Simulation summary

According to HSE06 ΔSCF on r2SCAN geometries, an In atom (with a share of the trapped electrons; neighbours O at 2.08, 2.11 and 2.27 Å; nearest metal Ga at 2.65 Å; 1.47 Å from the defect) at an O vacancy with one H 3.3 Å away (charge -1; as H on metal; the missing O was bonded to 1 In and 2 Ga; the metals nearest to the vacant site are In at 1.5 Å, Ga at 1.7 Å, Ga at 2.7 Å, Ga at 3.5 Å and In at 3.7 Å) in a-In-Ga-O (cation ratio In:Ga = 1:1) (remark: not checked against measurements; a learned potential made the glass; metals trap two of the electrons, and in HSE06 such forms are almost never as stable as charge +1; without the cell's charged background, about 0.2 eV higher per unit of positive charge) has an In 3d XPS binding energy shift vs. the mean over In atoms in the defect-free film of -0.33 eV.
At the r2SCAN ΔSCF level, an In atom (neighbours O at 2.09, 2.12, 2.13, 2.18 and 2.21 Å; nearest metal Ga at 3.02 Å) in amorphous In-Ga oxide (In:Ga = 2:1) (defect-free, quenched sample 7) (remark: not checked against measurements; a learned potential made the glass) shows an In 3d XPS binding energy shift vs. the mean over In atoms in the defect-free film of 0.14 eV.
According to HSE06 ΔSCF on r2SCAN geometries, an In atom (neighbours O at 2.08, 2.13, 2.20, 2.46 and 2.57 Å; H at 1.75 Å; nearest metal Ga at 3.02 Å; 1.75 Å from the defect) at an O vacancy holding two H (charge +2; as one H on metal and a hydroxyl; the missing O was bonded to 2 In and 1 Zn; nearest metals In at 1.8 Å, Zn at 2.5 Å, Zn at 2.7 Å, In at 2.8 Å and Zn at 3.2 Å) in amorphous indium gallium zinc oxide with an atomic ratio of In:Ga:Zn = 2:1:2 (remark: not checked against measurements; a learned potential made the glass; the structure isn't a minimum in HSE06; includes a lasting rearrangement of the glass; without the cell's charged background, about 0.2 eV higher per unit of positive charge) has an In 3d XPS binding energy shift vs. the mean over In atoms in the defect-free film of 0.42 eV.
At the r2SCAN ΔSCF level, an In atom (with a share of the trapped electrons; neighbours O at 2.11, 2.12, 2.17 and 2.17 Å; nearest metal In at 2.94 Å; 1.87 Å from the defect) at an O vacancy (charge 0; the missing O was bonded to 2 In and 1 Ga; nearest metals In at 1.3 Å, In at 1.9 Å, Ga at 2.6 Å, Zn at 3.1 Å and In at 3.9 Å) in amorphous indium gallium zinc oxide with an atomic ratio of In:Ga:Zn = 4:1:1 (remark: not checked against measurements; a learned potential made the glass) shows an In 3d XPS binding energy shift vs. the mean over In atoms in the defect-free film of -0.38 eV.
At the HSE06 ΔSCF on r2SCAN geometries level, the metal atom (of those within 4 Å) whose 1s level changes most at interstitial H (charge +1) in amorphous In-Zn oxide (In:Zn = 5:1) (remark: not checked against measurements; a learned potential made the glass; without the cell's charged background, about 0.2 eV higher per unit of positive charge; some sites include a lasting rearrangement of the glass) shows a ΔE$_B$(In 3d) relative to the In average in the defect-free film (mean of 21 sites where the atom is In) of 0.14 eV, a min. ΔBE(In 3d) (21 In sites, vs. mean In BE of the defect-free film) of -0.37 eV, a highest indium 3d binding-energy shift among the 21 sites occupied by indium, with that element's mean in the defect-free film taken as zero of 0.45 eV, a site-averaged In 3d CLS in 4-fold oxygen coordination (3 sites, site BE minus mean In BE in the defect-free film) of 0.28 eV, a site-averaged In 3d CLS in 5-fold oxygen coordination (11 sites, site BE minus mean In BE in the defect-free film) of 0.25 eV and a site-averaged In 3d CLS in 6-fold oxygen coordination (7 sites, site BE minus mean In BE in the defect-free film) of -0.09 eV.
At the LAK ΔSCF on r2SCAN geometries level, an In atom (with a share of the trapped electrons; neighbours O at 2.05, 2.20 and 2.29 Å; H at 1.79 Å; nearest metal In at 2.85 Å; 1.79 Å from the defect) at an O vacancy with one H 2.9 Å away (charge -1; as H on metal; the missing O was bonded to 3 In; the metals nearest to the vacant site are In at 1.9 Å, In at 1.9 Å, In at 2.0 Å, Zn at 2.9 Å and Ga at 3.5 Å) in melt-quenched amorphous InGaZnO$_4$ (quench rate 3 K/ps) (remark: not checked against measurements; a learned potential made the glass; metals trap two of the electrons, and in HSE06 such forms are almost never as stable as charge +1; includes a lasting rearrangement of the glass; without the cell's charged background, about 0.2 eV higher per unit of positive charge) shows an In 3d XPS binding energy shift vs. the mean over In atoms in the defect-free film of -0.28 eV.
According to LAK ΔSCF on r2SCAN geometries, an In atom (neighbours O at 2.03, 2.09, 2.13, 2.29 and 2.35 Å; nearest metal In at 3.13 Å; 2.31 Å from the defect) at an O vacancy (charge +2; the missing O was bonded to 3 In; nearest metals In at 2.0 Å, In at 2.3 Å, Zn at 3.3 Å, In at 3.3 Å and In at 3.6 Å) in a-In-Zn-O (cation ratio In:Zn = 2:1) (remark: not checked against measurements; a learned potential made the glass; the structure isn't a minimum in HSE06; includes a lasting rearrangement of the glass; without the cell's charged background, about 0.2 eV higher per unit of positive charge) has an In 3d XPS binding energy shift vs. the mean over In atoms in the defect-free film of 0.17 eV.
At the HSE06 ΔSCF on r2SCAN geometries level, an In atom (neighbours O at 2.13, 2.14, 2.19 and 2.23 Å; H at 1.83 Å; nearest metal Ga at 2.96 Å; 1.83 Å from the defect) at an O vacancy holding one H (charge -1; as H on metal; the missing O was bonded to 2 In and 1 Ga; nearest metals Ga at 1.7 Å, In at 1.8 Å, In at 2.2 Å, Ga at 3.1 Å and Ga at 3.4 Å) in amorphous indium gallium zinc oxide with an atomic ratio of In:Ga:Zn = 3:2:1 (remark: not checked against measurements; a learned potential made the glass; it may ionize in a larger cell; metals trap two of the electrons, and in HSE06 such forms are almost never as stable as charge +1; without the cell's charged background, about 0.2 eV higher per unit of positive charge) shows an In 3d XPS binding energy shift vs. the mean over In atoms in the defect-free film of 0.05 eV.
At the r2SCAN ΔSCF level, an In atom (neighbours O at 2.14, 2.18, 2.18, 2.19 and 2.25 Å; H at 1.95 Å; nearest metal Zn at 3.06 Å; 1.95 Å from the defect) at an O vacancy holding one H (charge +1; as H on metal; the missing O was bonded to 3 In and 1 Zn; nearest metals In at 2.0 Å, In at 2.1 Å, Zn at 2.5 Å, In at 2.6 Å and Zn at 3.2 Å) in amorphous indium gallium zinc oxide with an atomic ratio of In:Ga:Zn = 2:1:3 (remark: not checked against measurements; a learned potential made the glass; without the cell's charged background, about 0.2 eV higher per unit of positive charge) shows an In 3d XPS binding energy shift vs. the mean over In atoms in the defect-free film of 0.09 eV.
At the r2SCAN ΔSCF level, an In atom (neighbours O at 2.02, 2.02, 2.13 and 2.17 Å; nearest metal Zn at 3.23 Å; 2.23 Å from the defect) at an O vacancy (charge +2; the missing O was bonded to 2 In and 2 Zn; nearest metals Zn at 2.1 Å, In at 2.2 Å, In at 2.4 Å, Zn at 3.1 Å and In at 3.8 Å) in amorphous indium gallium zinc oxide with an atomic ratio of In:Ga:Zn = 3:1:1 (remark: not checked against measurements; a learned potential made the glass; without the cell's charged background, about 0.2 eV higher per unit of positive charge) shows an In 3d XPS binding energy shift vs. the mean over In atoms in the defect-free film of 0.80 eV.
At the HSE06 ΔSCF on r2SCAN geometries level, an In atom (with a share of the trapped electrons; neighbours O at 2.15, 2.17, 2.21 and 2.27 Å; nearest metal In at 3.02 Å; 1.74 Å from the defect) at an O vacancy holding one H (charge -1; as H on metal; the missing O was bonded to 4 In; nearest metals In at 1.7 Å, In at 2.3 Å, In at 2.4 Å, In at 2.7 Å and In at 3.2 Å) in amorphous In-Ga oxide (In:Ga = 3:1) (remark: not checked against measurements; a learned potential made the glass; it may ionize in a larger cell; metals trap two of the electrons, and in HSE06 such forms are almost never as stable as charge +1; without the cell's charged background, about 0.2 eV higher per unit of positive charge) shows an In 3d XPS binding energy shift vs. the mean over In atoms in the defect-free film of -0.72 eV.